Computed values

compound & space group & case & theory & remark & result \\
\hline
monoclinic Pt₂AuZn₆ & No. 12 & - & DFT-HSE06 & doubtful: it includes the strain energy of another functional's geometry & formation energy -0.42 eV per atom \\
tetragonal MgLaSn₆ & No. 123 & - & DFT-PBEsol & - & density of states within about 0.4 eV of the Fermi level 0.457 states/eV per atom \\
cubic Nb₁₂Cu₃Pb & No. 202 & - & PET-MAD-S 1.6 (machine-learned potential) & - & bulk modulus 136 GPa \\
ScAg₈Zn₂ & - & (110)-oriented film, ~8 Å thick, indexed on the ordered crystal's axes, outermost Ag replaced by Cu & DFT-HSE06 & - & work function 4.30 eV \\
rhombohedral Pt₃Ni & No. 166 & (112̄0)-oriented surface, thickness t = 5.4 Å & HSE03 & - & calculated band gap 0.00 eV \\
tetragonal RhPdZnAl & No. 99 & (110)-oriented surface, thickness t = 10.7 Å & BEEF-vdW & - & density of states within about 0.2 eV of the Fermi level 0.332 states/eV per atom \\
A15 Ta₃Au & - & copper replacing gold (Cu_Au), 1 out of 8 & DFT-HSE06 & - & density of states within about 0.4 eV of the Fermi level 0.825 states/eV per atom \\
tetragonal In₃Ga₂As₂Sb₃ & No. 119 & (100)-oriented surface, thickness t = 8.7 Å & r2SCAN+rVV10 & - & ionization potential 4.70 eV \\
InSiTe3 & P-31m & - & r2SCAN+D3(BJ) & - & volume 31.3 Å³ per atom \\
orthorhombic Ti₃FeN & No. 63 & (110)-oriented surface, thickness t = 5.7 Å & DFT-HSE06 & - & calculated band gap 0.00 eV \\
orthorhombic HfPtGe & No. 62 & gallium replacing germanium (Ga_Ge), 1 out of 8 & DFT-r2SCAN & - & lattice constant a 6.610 Å; lattice constant b 3.962 Å; lattice constant c 7.670 Å; mean distance from the doped site to its 9 nearest neighbours 2.689 Å; change in volume per atom 0.073 % \\
trigonal Ta₃TiV₂C₆ & No. 156 & - & BLYP & - & density of states within about 0.4 eV of the Fermi level 0.425 states/eV per atom \\
cubic CsRbSnI₆ & No. 216 & iron replacing tin (Fe_Sn), 1 out of 4 & PBEsol+SOC & - & largest spin moment on one atom 3.361 μB; largest orbital moment on one atom, in size 0.142 μB \\
Pb6Se5Te & Pmmm & neutral Se vacancy (site 1 of 3), 24-atom cell, from the pure elements & DFT-PBEsol & - & formation energy 2.20 eV \\
rhombohedral V₂Mn₃Ru₃ & No. 160 & neutral ruthenium vacancy (Vac_Ru) (site 2 of 3), simulation box of 32 atoms & DFT-r2SCAN & doubtful & mean outward shift of the defect site's first shell of neighbours -0.041 Å; largest shift of a host atom 0.318 Å \\
tetragonal YAgIn₅ & No. 123 & - & DFT (LDA) & - & density of states within about 0.4 eV of the Fermi level 0.432 states/eV per atom \\
monoclinic KIn₅S₈ & No. 12 & neutral indium vacancy (V_In) (site 1 of 3), simulation box of 28 atoms & DFT-PBEsol & - & mean outward shift of the defect site's first shell of neighbours 0.243 Å; largest shift of a host atom 1.008 Å \\
tetragonal TiRh₄Al₃ & No. 123 & neutral aluminum vacancy (V_Al) (site 2 of 3), simulation box of 32 atoms & DFT-r2SCAN & - & mean outward shift of the defect site's first shell of neighbours 0.009 Å; largest shift of a host atom 0.068 Å \\
monoclinic Ga₆N₃P₂As & No. 6 & - & N12 & - & density of states within about 0.4 eV of the Fermi level 0.032 states/eV per atom \\
SrAg3Se3 & R-3 & - & DFT-PBEsol & - & density of states within about 0.4 eV of the Fermi level 0.642 states/eV per atom \\
tetragonal NiSn₄ & No. 125 & (100)-oriented surface, thickness t = 9.4 Å & DFT-PBEsol & - & work function 4.29 eV \\
tetragonal SrGaAlSe₄ & No. 125 & (100)-oriented surface, thickness t = 3.8 Å & TASK & - & electron affinity 2.45 eV \\
rhombohedral K₂MgC₂O₆ & No. 166 & neutral magnesium vacancy (V_Mg), simulation box of 44 atoms & DFT-PBEsol & doubtful: the moment doesn't fit the electron count, so bands are partly filled on this k-mesh & net spin moment of the cell 1.78 μB; largest spin moment on one atom 0.072 μB \\
monoclinic Y₂ZnSi & No. 12 & - & r2SCAN+D3(BJ) & - & calculated band gap 0.00 eV \\